Computed values

formula  space group  system  theory  remark  result
Mn6IrCo  P-6m2  Pd substituting for Co, 1 in 6  r2SCAN+rVV10  -  density of states within about 0.4 eV of the Fermi level 1.018 states/eV per atom
monoclinic PtPdIn  C2/m  -  r2SCAN meta-GGA  -  density of states within about 0.4 eV of the Fermi level 0.339 states/eV per atom
monoclinic Ag9Cu3Sn4  Pm  neutral Va_Ag (site 2 of 9), 32 atoms/cell  HSE06 hybrid DFT  doubtful: the k-mesh, or the interpolation on it, may be too coarse  density of states within about 0.4 eV of the Fermi level 0.258 states/eV per atom
monoclinic Y5ScP2As3Sb  Cm  -  r2SCAN meta-GGA  -  density of states within about 0.4 eV of the Fermi level 0.100 states/eV per atom; shear modulus (Hill average) 54.29 GPa; Young's modulus (Hill average) 132.9 GPa; energy of mixing from Sc6P2As3Sb and Y6P2As3Sb in the C2/m structure 24.66 meV/atom; Poisson's ratio (Hill average) 0.224; longitudinal speed of sound in a polycrystal 5.465 km/s
Nb2W2S5Se3  P1  Te substituting for Se (site 3 of 3), 1 in 6  rVV10  -  density of states within about 0.4 eV of the Fermi level 0.419 states/eV per atom
triclinic Hf3Ti5C2N4  P1  -  HISS  -  density of states within about 0.4 eV of the Fermi level 0.256 states/eV per atom
Ag4Cu3  R-3m  neutral Ag vacancy (next to 9 Ag and 3 Cu), 28-atom cell  r2SCAN+SOC  -  density of states within about 0.4 eV of the Fermi level 0.275 states/eV per atom
4Hb-TaS2  P63/mmc  Na_Ta (site 2 of 2), substitution level 1/12  optB88-vdW  -  density of states within about 0.4 eV of the Fermi level 0.491 states/eV per atom
trigonal Sn4S3Se2Te3  P3m1  neutral Va_Se (site 2 of 2), 36 atoms/cell  HSE06+D3(BJ)  -  density of states within about 0.4 eV of the Fermi level 0.144 states/eV per atom
rhombohedral BaAg8Te6  R-3  -  r2SCAN meta-GGA  -  density of states within about 0.4 eV of the Fermi level 0.531 states/eV per atom
orthorhombic Mg6Ga5Al  Immm  neutral Va_Ga (site 3 of 3), 36 atoms/cell  HSE06 hybrid DFT  -  density of states within about 0.4 eV of the Fermi level 0.318 states/eV per atom
NiAs-type AlP  P63/mmc  neutral H interstitial, 48-atom cell  HSE06 hybrid DFT  -  density of states within about 0.4 eV of the Fermi level 0.066 states/eV per atom
monoclinic Y6ZnSe5  C2/m  neutral Zn_i, 36 atoms/cell  DFT-LDA  -  density of states within about 0.4 eV of the Fermi level 0.422 states/eV per atom
Mn2Au9Ag  P4/mmm  In substituting for Au (site 4 of 4), 1 in 18  DFT (PBEsol)  not the ground state  density of states within about 0.4 eV of the Fermi level 0.461 states/eV per atom; spin polarisation near the Fermi level -38.53 %; net spin moment of the cell 17.35 μB; largest spin moment on one atom 4.179 μB
monoclinic Ta2W2S3Se5  Pm  neutral Va_W (next to 1 S and 5 Se), 24 atoms/cell  rVV10  -  density of states within about 0.4 eV of the Fermi level 0.542 states/eV per atom
tetragonal BaZnIn6  P4/mmm  neutral Va_In (next to 3 In and 2 Zn), 32 atoms/cell  HISS  -  density of states within about 0.4 eV of the Fermi level 0.268 states/eV per atom